zirconium tungsten hafnium silicide Zr2WHfSi4 (Pm, no. 6) by DFT (r2SCAN) → unit cell dimension a 5.163 Å, lattice parameter b 3.778 Å, c-axis lattice parameter 6.736 Å, theoretical density 8.309 g/cm3, average nearest-neighbor distance 2.546 Å, β angle of the conventional unit cell 91.49 deg
Ti-Ta-Ru compound TiTaRu2 (Fm-3m, no. 225), at a pressure of 12 GPa by DFT-LDA → volume 14.0 Å³ per atom